compound & space group & system & theory & remark & result \\
\hline
partially F-substituted Si(100)-(2×1):Cl (one Cl per dimer atom, 1.7 Cl nm⁻² exchanged for F) & - & reaction Cl(surface) + HF(g) → F(surface) + HCl(g), in-plane supercell area: 1.18 nm2 & rev-vdW-DF2//r2SCAN+rVV10 & r2SCAN+rVV10 missed its lab check on metals & average reaction energy from zero to this coverage -0.13 eV; mean energy change of the reaction on going from 0.8 nm⁻² to this coverage -0.13 eV \\
gas-phase reaction Mg(NiPr2)2 → MgH(NiPr2) + iPrN=CMe2 & - & - & transition-state theory on PBE0-D3(BJ) & not checked against measurements; the saddle lies below the separated products & log10(k∞/s⁻¹) at 200 °C 0.1; log10(k∞/s⁻¹) at 300 °C 2.4; log10(k∞/s⁻¹) at 400 °C 4.1 \\
the gas-phase dissociative electron attachment e⁻ + Me2CO → CH3CO + CH3⁻ & - & parent molecule: acetone & r2SCAN-D4//ωB97X-D3(BJ) & not checked against measurements & thermodynamic threshold (T = 0 K) 3.43 eV \\
a shorted capacitor of wurtzite Al0.67Sc0.33N (0001) between Hf(0001) electrodes & - & 8 cation planes thick, ordered alloy with zigzag chains of the rarer cation, hcp Hf strained to fit the film, single domain & LDA on r2SCAN+rVV10 geometries & the same calculation in HSE06 missed its lab check; an interface reacted; a band edge is near the Fermi level in r2SCAN+rVV10, so carriers may spill into the film & electron Schottky barrier height with polarization pointing away from the interface -0.05 eV; n-type Schottky barrier with polarisation pointing towards the interface 0.62 eV; E$_F$ − E$_V$ at the interface that the polarisation points away from 2.70 eV; hole SBH at the interface on the head side of the polarization vector 2.04 eV \\
gas-phase DI channel e⁻ + CoI$_3$ → 2e⁻ + CoI$_2$⁺ + I & - & - & ωB97M-V//ωB97X-D3(BJ) & not checked against measurements; includes a large, rough spin-orbit shift; a ground state's spin is unsure & thermodynamic threshold (T = 0 K) 10.19 eV \\
reaction Ir(MeCp)(cod)* → Ir(cyclo[CCH2CH2CHCHCH2CH2CH])(MeCp)* + H* on Ir(211) & - & cod: 1,5-cyclooctadiene & r2SCAN+rVV10//rev-vdW-DF2 & this method puts whole depositions too far uphill & reaction energy for separately adsorbed reactants and products -1.69 eV \\
non-crystalline Ga-Zn oxide of metal composition Ga:Zn = 1:2 & - & O atom (bonded to 1 Ga and 2 Zn at 1.79 to 1.97 Å), pristine, quenched model 2 & HSE06 on r2SCAN geometries & such values missed their lab check; a learned potential made the glass & C_Q(¹⁷O) 4.24 MHz \\
amorphous InGaZnO4 of low density (5.24 g/cm³) & - & O atom (bonded to 2 Ga and 1 Zn at 1.77 to 1.94 Å), defect-free, quenched sample 1 & DFT-r2SCAN & such values missed their lab check; a learned potential made the glass & C_Q(¹⁷O) 4.80 MHz; electric-field-gradient (EFG) asymmetry η 0.57 \\
sinoite (disilicon dinitride oxide) & - & interstitial H next to interstitial H, charge +1, spin 1/2, about C1 symmetry, nucleus: O with 2 Si at 1.62 to 1.63 Å, 2.42 Å from the atom with the most spin & DFT-HSE06 & this charge is never the stable one & ¹⁷O HFC principal value A$_{ii}$ (lowest in magnitude) -12.3 MHz; intermediate-magnitude principal value of the ¹⁷O hyperfine tensor -12.3 MHz; ¹⁷O HFC principal value A$_{ii}$ (greatest in magnitude) -24.4 MHz; core-polarization contribution to the ¹⁷O isotropic hyperfine coupling constant 2.80 MHz \\
H in place of one Cu atom 3.5 Å below the Al-terminated θ-CuAl2(001) surface & - & H sits at the side of the vacancy, whose formation is included & RPBE on rescaled rev-vdW-DF2 geometries & the same calculation in rev-vdW-DF2 missed its lab check on pure metals & substitution energy (H taken from gaseous ½ H2, Cu returned to solid Cu) 1.56 eV \\
single Cu atom adsorbed on a pseudomorphic W bilayer on Mo(110) & - & - & transition-state theory on PBEsol with r2SCAN+rVV10's prefactor & not checked against measurements; the added element's arrangement is assumed & hop frequency per pathway in the easiest direction at 25 °C 3.7e+06 s⁻¹; hop frequency per pathway in the easiest direction at 100 °C 4.5e+07 s⁻¹; hop frequency per pathway in the easiest direction at 250 °C 7.7e+08 s⁻¹; hop frequency per pathway in the easiest direction at 400 °C 3.7e+09 s⁻¹ \\
5-layer stack of BN in Ab Ca Ab Ca Ac stacking & - & anion positions in capital letters, lowest atomic plane first & DFT (LDA) & not checked against measurements & average electrostatic potential at the atoms of layer 2 relative to those of layer 1 (layers numbered from the bottom) -126.5 mV; average electrostatic potential at the atoms of layer 3 relative to those of layer 2 (layers numbered from the bottom) 136.7 mV; average electrostatic potential at the atoms of layer 4 relative to those of layer 3 (layers numbered from the bottom) -139.5 mV; average electrostatic potential at the atoms of layer 5 relative to those of layer 4 (layers numbered from the bottom) -19.6 mV \\
gallium monoarsenide & - & As antisite on the Ga site, M$_{tot}$ = 1 μ_B at q = +1, M$_{tot}$ = 0 μ_B at q = 0 & DD-r2SCAN & this level is far from its measurements; such values missed their lab check & reorganization energy in charge state +1, from the optimized geometry of charge state 0 0.12 eV; mean number of phonons emitted (Huang–Rhys factor) on relaxing in charge state +1 from the charge 0 geometry 5.8; effective phonon energy ħΩ in charge state +1, along the +1/0 configuration coordinate 19 meV; reorganization energy in charge state 0, from the optimized geometry of charge state +1 0.12 eV; mean number of phonons emitted (Huang–Rhys factor) on relaxing in charge state 0 from the charge +1 geometry 5.9; effective phonon energy ħΩ in charge state 0, along the +1/0 configuration coordinate 19 meV \\
wurtzite GaN & P63mc & Al on Ga's site next to a vacancy of Ga, charge -2, spin 1/2, about C1 symmetry, nucleus: N with 3 Ga at 1.92 to 1.93 Å, with the most spin & DFT-HSE06 & - & nitrogen-14 hyperfine interaction tensor eigenvalue closest to zero -0.68 MHz; intermediate-magnitude principal value of the ¹⁴N hyperfine tensor -0.74 MHz; principal ¹⁴N hyperfine coupling constant of largest magnitude 116 MHz; core-polarization contribution to the ¹⁴N isotropic hyperfine coupling constant -39.5 MHz \\
ruthenium monoaluminide & Pm-3m & Mn at the Ru position & DFT-PBEsol & - & m$_{loc}$(Mn defect), sign relative to the total moment of the cell 2.88 Bohr magnetons \\
yttrium aluminum garnet (Y$_3$Al$_5$O$_{12}$) & - & interstitial As & r2SCAN with HSE06 band edges & a lower state may be missing; the host's gap may be too narrow & transition level (+/-) above E$_v$ 4.44 eV; transition level (+/-) below E$_c$ 1.81 eV \\
isolated system of one neutral fluorine atom and one neutral arsenic atom & - & lowest state found, impact parameter b = 0, vs. E$_{cm}$ & scalar-relativistic CCSD(T) & not checked against measurements; less sure, as one determinant describes the pair poorly & minimum approach distance at an energy of 3000 eV 0.2736 Å \\
thin Al$_2$O$_3$ layer, melted and quenched, on top of an fcc-Ir(111) surface & - & overlayer of 49 atoms/nm², configurational average (n = 2), 102 Å² surface supercell & PBEsol + Boltzmann transport & the same calculation in r2SCAN missed its lab check; a learned potential made the layer & 1 − p, with p the Fuchs specularity parameter (0 for specular reflection) 0.792; slope of film resistivity versus inverse thickness per surface, thick-film limit 4.65 μΩ cm nm \\
water attack on cluster-modeled SiCN (Si(NH$_2$)$_3$-NHSi(CH$_3$)$_3$) with Si-N bond rupture in aqueous solution & - & neat H₂O, associative path, 3 added explicit H₂O & LC-ωPBE-D3(BJ)/SMD//B3LYP-D4 & this method missed its lab check & ΔG of the reactant complex vs. separated reactants (25 °C) 5.5 kJ/mol; G(TS1) − G(separated reactants) for Si–O formation at 25 °C 75.3 kJ/mol; G(first intermediate, adduct) − G(separated reactants) at 25 °C -8.5 kJ/mol; Gibbs free energy of the second transition state (H transfer) relative to the separated reactants at 25 °C 18.7 kJ/mol; G(INT2, adduct) − G(separated reactants) at 25 °C 16.2 kJ/mol; free energy of the third activated complex (H transfer) relative to the sum of the individual reactant free energies at 25 °C 15.0 kJ/mol \\
hydroxylated (0001) surface of wurtzite ZnO with 5.6 bridging OH groups per nm² & - & Cl atom (in BCl; bonded to B) of reacted BCl3 (split into BCl (on O) and 2 × Cl (on Zn)), adsorbed at an areal density of 0.92/nm² & HSE06 ΔSCF on r2SCAN+rVV10 geometries & its lab check passed, but had no case like this; the slab has an unscreened polarization field; the slab's own field lowers the top's lines by roughly 0.2 eV against the substrate's; other products may be lower & Cl 2p3/2 XPS binding energy referred to the vacuum level of the surface before adsorption and calibrated to a single measured peak 203.03 eV \\
ZrRuSi & P-62m & r²SCAN geometry & LAK + Boltzmann transport with a constant mean free path & not checked against measurements & transverse orbital magnetoresistance Δρ/ρ at Bλ = 100 T nm (averaged over three axes) 1.8 %; transverse orbital magnetoresistance Δρ/ρ at Bλ = 1000 T nm (averaged over three axes) 56 %; longitudinal orbital MR (three-axis average, field × mean free path = 100 T nm) 0.70 %; longitudinal orbital MR (three-axis average, field × mean free path = 1000 T nm) 13 % \\
a C dangling bond (backed by three Si) near the interface of nitrided SiO2 on 4H-SiC(11-20) & - & 0.8 Å into the 4H-SiC from interface 2 & HISS & one site in one model; shallow levels aren't counted & stable charge state q at E$_F$ = E$_V$ (4H-SiC) 0.00 e; lowest-formation-energy charge state at the 4H-SiC conduction band minimum -1 e \\
monoclinic gallium sesquioxide & - & Ga-site vacancy next to N at the O position, charge +3, spin 1/2, on the Ga site with 4 O at a mean 1.84 Å and the O site with 3 Ga at a mean 1.91 Å, about Cs symmetry, nucleus: Ga with 5 O at 1.89 to 2.05 Å, 3.52 Å from the atom with the most spin, mean of 2 alike & DFT-HSE06 & the isotropic part lacks core polarization & isotropic hyperfine parameter a(⁶⁹Ga) 7.59 MHz; Ga-69 dipolar hyperfine constant A$_{dip}$ (A∥ = A$_{iso}$ + 2A_dip) 1.39 MHz \\
α-Al2O3 & R-3c & interstitial H next to interstitial H, charge 0, Ci symmetry, local vibrational mode: the highest of 5, mainly a stretch of H-H & HSE06 at r2SCAN's lattice & - & ω$_{harm}$ 4746 cm-1 \\
amorphous SiO2 on amorphous InGaZnO4 (model 2) & - & Zn atom (bonded to 5 O at 2.03 to 2.21 Å; 6.7 Å into the amorphous InGaZnO4 from the interface) in a stack & DFT-HSE06 & one small model of the interface & IAO partial charge on Zn in the ground state 1.52 e \\
full-Heusler YPd$_2$Pb & - & r²SCAN geometry & DFT-HSE06 & the lattice has imaginary phonons at 295 K in one or more functionals & product of bulk resistivity and electron mean free path, ρ₀λ, for constant mean free path 13.4 ×10⁻¹⁶ Ω m² \\
I in place of one Si atom in the top plane of the Si-terminated C49-TiSi2(021) surface & - & axes a < c < b, I relaxes off the site & rev-vdW-DF2 & the real surface would probably be partly covered by its own adatoms & I z-coordinate relative to the top atoms of the clean slab (positive towards vacuum) 1.24 Å; I displacement from the ideal lattice site 1.92 Å; shortest d(I–Ti) 2.85 Å; net charge on iodine (Bader partitioning) -0.49 e; largest atomic displacement in the host lattice 0.23 Å \\
gaseous TaCl5(NHMe2) & - & name: pentachloro(dimethylamine)tantalum & binary-encounter-Bethe (BEB) theory on Hartree-Fock orbitals with an ωB97M-V threshold & not checked against measurements; its ionization threshold is unsure; Hartree-Fock's electronic state may differ from DFT's & total electron ionization (EI) cross-section maximum 25.9 Å²; energy of the electron-impact ionisation cross-section maximum 74 eV \\
reaction Mo(N(CH3)2)3(NH)* + H* → Mo(N(CH3)2)2(NH)* + HN(CH3)2* on Mo/N-terminated β-Mo2N(001) & - & - & rev-vdW-DF2 & this method puts whole depositions too far uphill & reaction energy for separately adsorbed reactants and products 0.16 eV \\
amorphous phase of HfO$_2$ & - & reaction Hf-O + H2O → Hf-OH + H-O of one molecule with one Hf-O bond, at one 2.2 Å bond picked as typical, with the attacked Hf bonded to 6 O, and the leaving O to 4 Hf at angles of 99°, 102° and 105° to the bond, in the product & r2SCAN+rVV10 & a learned potential made the glass; other bonds change too; the attacked bond doesn't fully break & Bader charge on the attacked Hf atom 2.66 e; Bader effective charge of the departing O atom -1.37 e; Bader charge of the oxygen from the molecule -1.33 e; Bader charge of the transferred hydrogen 0.65 e \\
Li$_2$PdSb & F-43m & r²SCAN geometry & r2SCAN + SOC + Boltzmann transport with a constant relaxation time & the same calculation in r2SCAN missed its lab check on Hall coefficients for a constant mean free path & weak-field ordinary Hall coefficient at 295 K 2.20 ×10⁻¹⁰ m³/C \\
a (001) superlattice of rutile TiO2 and SiO2 & - & 1 and 3 cation planes in turn, stress-free, space group Cmmm, the ideal rutile cell's axes a ≤ b & PBEsol on r2SCAN+rVV10 geometries & not checked against measurements & mean Z*$_{aa}$(Ti) 5.17 e; ⟨Z*$_{bb}$⟩ of Ti 5.17 e; mean Z*$_{cc}$(Ti) 6.06 e; mean Z*$_{aa}$(Si) 4.08 e; ⟨Z*$_{bb}$⟩ of Si 4.08 e; mean Z*$_{cc}$(Si) 4.45 e \\